Simulation summary

Calculations on NaMo4S8 (R3m) with DFT-r2SCAN yield a magnetic moment per atom of 0.00 μ_B/atom. With DFT-r2SCAN, we obtain for vacancy-ordered double perovskite Cl6PtRb2 a magnetic moment per atom of 0.00 μ_B/atom. Calculations on Co2O3 (P-1) with r2SCAN+U yield a magnetic moment per atom of 0.00 μ_B/atom. With r2SCAN+rVV10, we obtain for zinc-blende CdS (F-43m, cubic) a magnetic moment per atom of 0.00 μ_B/atom. With DFT-r2SCAN, we obtain for ThFe3Al2 (Cmmm) a magnetic moment per atom of 1.20 μ_B/atom. With DFT-r2SCAN, we obtain for NiPW4 (P4/mcc, tetragonal) a magnetic moment per atom of 0.00 μ_B/atom. With r2SCAN+D4, we obtain for Cl12P2S2 (P3m1, trigonal) a magnetic moment per atom of 0.00 μ_B/atom. With DFT-PBE, we obtain for Be9Ni8Tm2 (R-3m, rhombohedral) (remark: 4f moments left out) a magnetic moment per atom of 0.00 μ_B/atom. With DFT-PBE, we obtain for MgS (F-43m, cubic) a magnetic moment per atom of 0.00 μ_B/atom. With DFT-r2SCAN, we obtain for C2K2MgO6 (Cm, monoclinic) a magnetic moment per atom of 0.00 μ_B/atom. With r2SCAN+rVV10, we obtain for CsCu4Se4 (P21/m, monoclinic) a magnetic moment per atom of 0.00 μ_B/atom. Calculations on CrMoO6V (P42nm, tetragonal) with r2SCAN+U yield a magnetic moment per atom of 0.56 μ_B/atom.